{"compound": "Sn4Ge25", "space_group": "I-4", "method": "DFT (r2SCAN)", "magnetization M [Bohr magnetons per atom]": 0.00}